La₂SnI₂ (space group P-3m1), neutral Arᵢ center, 35-atom cell by SCAN => theoretical widest gap near the Fermi level 0.278 eV, theoretical gap between filled and empty levels 0.278 eV